First-principles data

trigonal Ta2N in P-31m, #162, Co diffusion by exchange with a vacancy, replacing tantalum, with a tantalum-site vacancy as its partner
functional: optB86b-vdW on r2SCAN geometries
magnetic moment of Co (at the transition state): 0.0 μB

cubic Cu in Fm-3m, #225, Co substituting for Cu at the unstable stacking fault for 1/6[11-2] slip on (111)
functional: r2SCAN
magnetic moment of Co (on the site nearest the fault plane): 1.84 μB
magnetic moment of Co (far from the fault): 1.83 μB

hexagonal NbN in P-6m2, #187, Co diffusion by exchange with a vacancy, replacing niobium, with a niobium-site vacancy as its partner
functional: PBEsol on r2SCAN geometries
magnetic moment of Co (in the lowest state): 0.0 μB

hexagonal Ti2AlC in P63/mmc, #194, Co diffusing interstitially
functional: RPBE on r2SCAN geometries
magnetic moment of Co (in the lowest state): 0.44 μB

hexagonal Ti in P63/mmc, #194, substitutional Co impurity
functional: PBEsol on r2SCAN geometries
magnetic moment of Co: 0.0 μB

hexagonal TaSi2 in P6222, #180, substitutional Co on the Ta site at a stacking fault on the (0001) plane, fault vector 1/6[2-1-10]
functional: r2SCAN
magnetic moment of Co (on the site nearest the fault plane): 1.30 μB
magnetic moment of Co (far from the fault): 1.09 μB

trigonal V2N in P-31m, #162, substitutional Co impurity at the vanadium site
functional: RPBE on r2SCAN geometries
magnetic moment of Co: 0.7 μB

cubic Si in Fd-3m, #227, cobalt interstitial at an intrinsic-type stacking fault with (111) fault plane, defect charge of +1
functional: r2SCAN
magnetic moment of Co (on the lowest site in the fault): 1.17 μB
magnetic moment of Co (far from the fault): 1.61 μB